r²SCAN+U predicts that Na2Li2NpO4 in C2/m, monoclinic has an energy above hull of 35 meV/atom and a density of 4.99 g/cm³.
Experimentally, ScVO4 (I41/amd) has a density of 3600 kg/m³. r²SCAN predicts that ScVO4 in P2/c, monoclinic has an energy above hull of 57 meV/atom, a cohesive energy of 6.43 eV/atom and a density of 4.34 g/cm³.